Calculated properties

| Compound | Space group | Functional | Result |
|---|---|---|---|
| CuAuGe (copper gold germanide) | P4/nmm, no. 129 | the RPA on formation and cohesion (on r²SCAN's orbitals) | RPA formation energy 0.09 eV atom⁻¹; E_coh (RPA) 3.38 eV atom⁻¹ |
| BiSc₂AlTe₅ (bismuth scandium aluminum telluride) | P3m1, no. 156 | r²SCAN+rVV10 | theoretical density 5.68 g/cm³; energy relative to competing phases 76 meV atom⁻¹; cohesion energy 3.93 eV atom⁻¹; N(EF) 0.24 per eV per atom |
| AlSeF₇ | P3, no. 143 | HSE06 | calculated minimum direct energy gap 7.94 eV; calculated band gap with SOC 7.57 eV |
| YHfRuO₆ (yttrium hafnium ruthenium oxide) | P3̄1c, no. 163 | PBEsol | bulk elastic modulus 158 GPa |